Crystal; System; Method; on-site IFC of Ni (softest axis) [eV/Å²]; on-site force constant of Ni along the intermediate principal axis [eV/Å²]; on-site force constant of Ni along the stiffest direction [eV/Å²]
aluminum antimonide (AlSb); Ni interstitial, charge state q = 0; DFT-PBEsol; 1.1; 4.2; 4.2